{"compound": "aluminum antimonide", "space_group": "No. 216", "system": "Al PKA, primary knock-on atom with 4 bonds to Sb, initial kinetic energy 9.95 eV, directed along [-1 1 0.2], 43° from head-on with a bonded neighbor, aimed 0.6 Å wide of the Al atom 4.3 Å ahead, one 144-atom simulation at 0 K", "method": "RPBE on r2SCAN geometries", "remark": "not checked against measurements", "total formation energy of the relaxed residual defects [eV]": 3.88}
{"compound": "disilicon dinitride oxide", "system": "Si PKA, sinoite structure, axes c < b < a, bonded to 3 N and 1 O, 200-atom cell at 0 K, recoil about 3° off [-100] and 15° from pointing at a bonded neighbour, passing 0.2 Å from the Si atom 3.1 Å ahead, single trajectory at 27.1 eV", "method": "HSE06 on r2SCAN geometries", "remark": "not checked against measurements", "total formation energy of the relaxed residual defects [eV]": 8.66}
{"compound": "Sb2Te3", "system": "recoiling Te atom, tetradymite structure, bonded to 6 Sb, 140-atom cell at 0 K, at r2SCAN+rVV10's lattice, kicked about 3° off [0001], 48° from pointing at a bonded neighbour, on a line that passes 2.4 Å from the Sb atom 2.1 Å ahead, one trajectory after a recoil of 10.9 eV", "method": "r2SCAN", "remark": "not checked against measurements", "total formation energy of the relaxed residual defects [eV]": 3.60}
{"compound": "AlF3", "system": "recoiling F atom, α-AlF3 structure, bonded to 2 Al, 176-atom cell at 0 K, kicked along [-0.74 -0.26 1 0.58], 97° from pointing at a bonded neighbour, on a line that passes 0.1 Å from the F atom 2.9 Å ahead, one trajectory after a recoil of 24.8 eV", "method": "r2SCAN", "remark": "not checked against measurements", "total formation energy of the relaxed residual defects [eV]": 5.54}
{"compound": "gallium antimonide", "space_group": "No. 216", "system": "Sb PKA, 144-atom simulation box at 0 K, 4 bonded Ga neighbours, knock-on along [1 0.08 0.09] at 55° to the direction towards one of them, Ga atom 4.8 Å forward along the recoil axis and 1.6 Å off it", "method": "r2SCAN molecular dynamics", "remark": "not checked against measurements; the atoms were still rearranging at a trajectory's end", "stored energy E_stored of the relaxed displacement damage from a primary knock-on atom of 13.1 eV [eV]": 1.40}
{"compound": "IGZO", "system": "O PKA, layered, Ga/Zn ordering, b < a < c, PKA with 1 Ga and 3 In nearest neighbours, 182 atoms at 0 K, fired in the [1 -0.25 -0.31] direction, 65° from the closest bond, track passing 0.7 Å from the O atom 4.5 Å ahead, one simulation of a 13.1 eV kick", "method": "PBEsol on r2SCAN geometries", "remark": "not checked against measurements; may depend on the k-points and the cell's size", "total formation energy of the relaxed residual defects [eV]": 4.97}
{"compound": "MoS2", "system": "recoiling Mo atom, 2H polytype, bonded to 6 S, 150-atom cell at 0 K, at r2SCAN+rVV10's lattice, kicked along [0.69 0.31 -1 -0.51], 31° from pointing at a bonded neighbour, on a line that passes 1.2 Å from the S atom 2.1 Å ahead, one trajectory after a recoil of 22.6 eV", "method": "r2SCAN", "remark": "not checked against measurements", "total formation energy of the relaxed residual defects [eV]": 8.80}